Computed values

At the r2SCAN meta-GGA level, tetragonal Cr$_2$ThGe$_2$C [P4/mmm] shows a modulus of elasticity in shear of 93 GPa and a tensile modulus of 226 GPa.